Simulation summary

monoclinic HfO2 (space group P21/c), Nb-vacancy pair (Nb_Hf–V_O), O site, CN = 4 (Hf), d_avg = 2.20 Å, M = 2 μB (q = -1), 1 μB (q = -2)
functional: HISS
remark: the host also self-traps holes; such values missed their lab check
emission FWHM at 0 K for hole capture in charge state -2: 0.49 eV